DFT results

rev-vdW-DF2 predicts that the CH3N(C)CH adsorbate on Co(0001) has a shortest bond from adsorbate C to surface Co of 1.83 Å, a shortest bond from adsorbate N to surface Co of 2.08 Å, a longest C-N bond length within the adsorbate of 1.47 Å and a longest C-H bond length within the adsorbate of 1.11 Å.
rev-vdW-DF2 predicts that Al/Co-terminated CoAl(110) with adsorbed CH2NC(CH3)NCH has a shortest bond from adsorbate C to surface Co of 1.94 Å, a shortest bond from adsorbate N to surface Al of 1.89 Å, a shortest bond from adsorbate N to surface Co of 1.98 Å, a longest C-N bond length within the adsorbate of 1.47 Å and a C-C bond length within the adsorbate of 1.49 Å.
rev-vdW-DF2 predicts that Co/Si-terminated CoSi(100) with adsorbed CH2CNHC has a shortest bond from adsorbate C to surface Co of 1.85 Å, a shortest bond from adsorbate C to surface Si of 1.88 Å, a longest C-N bond length within the adsorbate of 1.42 Å, a N-H bond length within the adsorbate of 1.02 Å, a C-C bond length within the adsorbate of 1.41 Å and a C-H bond length within the adsorbate of 1.09 Å.